amorphous HfO2 on monolayer MoS2, O atom (bonded to 3 Hf at 1.97 to 2.23 Å; 3.8 Å from the defect's centre; 4.2 Å into the amorphous HfO2 from the interface) at an O vacancy with added F (charge +1; 1.0 Å into the amorphous HfO2 from the interface) in a stack by HSE06 on HSE06+D3(BJ) geometries (remark: one small model of the interface) → ground-state intrinsic atomic orbital (IAO) charge on the oxygen atom -0.74 e
MoF₅/CH₃OH thermal ALD process for Mo on Mo(110), doses: 10 Pa for 2 s then 100 Pa for 10 s, with 5 s purges by a mean-field microkinetic model on optB88-vdW//rev-vdW-DF2 (worse than guessing on published processes) (remark: this model missed its lab check; saturation is unsure, as dense layers rebuild the surface; no growth of Mo, with solid C favoured; that may be false, as this functional puts deposition too far uphill; a gap in growth may be false, as a full layer can jam in the model) → net Mo GPC at 300 °C 0.00 atoms/nm²
rock salt Zn0.67Mg0.33O with Ti on 4.17% of the cation sites and compensating vacancies on 4.17% of the cation sites, stress-free, one quasi-random Zn28Mg16Ti2O48 cell by HSE06 on r2SCAN+rVV10 geometries (remark: the same calculation in r2SCAN+rVV10 missed its lab check) → energy relative to the wurtzite phase 51.5 meV per formula unit
wurtzite-type ZnO(0001) capacitor with N-terminated HfN(111) electrodes at zero bias, 8 cation monolayers, single-domain state, abrupt contacts to rs-HfN strained onto the film by r2SCAN+rVV10 (remark: not checked against measurements; an electrode reconstructed; carriers spilled into the film in r2SCAN+rVV10, so barriers and fields reflect a pinned band edge, not the interface) → out-of-plane polarization P_z of the film's central structure, evaluated at zero field with the nonpolar layered hexagonal phase as the reference 87.6 μC cm⁻²